Computed values

crystal	space group	system	method	result
Lu₄HfGe₂O₁₂	C2/m	-	HSE06 hybrid DFT	calculated E_g^dir 5.99 eV; calculated band gap with SOC 5.95 eV; crystal density 9.06 g/cm3; energy above the convex hull of competing phases 7 meV atom⁻¹
B2S3	Imm2	temperature: 300	r2SCAN meta-GGA	κ_L along c at 300 K (r2SCAN-BTE) 39.08 W m⁻¹ K⁻¹
Y₂Sc₄Si₆O₂₁	C2/m	-	r²SCAN, at 300 K with vibrations	phonon-corrected volume V at 300 K from the r2SCAN meta-GGA 12.07 Å³ per atom
anti-Ruddlesden-Popper Sr4Sb2O	I4/mmm	-	r²SCANh	calculated E_g^dir 1.90 eV; calculated band gap with SOC 1.58 eV; crystal density 4.74 g/cm3; energy above the convex hull of competing phases -74 meV atom⁻¹